Calculated properties

Calculations on CsAsSeS$_5$ [P2$_1$/m] with r2SCAN+rVV10 yield a K$_0$ of 13 GPa.
With r2SCAN meta-GGA, we obtain for Li$_3$TeF [Pm-3m] an E$_{form}$ of -1.91 eV per atom.
With r2SCAN meta-GGA, we obtain for the (111) surface of Nb4PtZn2 [Cmmm] a surface energy γ of 2.33 J/m².
Calculations on GeSi4Cl2 [P-3m1] with r2SCAN+D4 yield a mean atomic volume of 23.3 Å^3/atom.